Computed values

- orthorhombic Al₃AsP₂ (Imm2), +1.5% (100) biaxial strain, out-of-plane dimension fixed: mBEEF strain energy Es 5.964 meV per atom, avg. in-plane stress (+ = tension) 2.978 GPa
- triclinic Ga₄Se₃Te₃ (P1), under 4 GPa pressure: HISS volume per atom 25.8 Å3/atom